Simulation summary

GGA-PBEsol gives Pb2HfTiO6 (space group #38) a volume of 13.3 Å³ per atom.
DFT-LDA gives TeBr2 (tellurium dibromide) (space group #136) a computed band gap of 0.60 eV.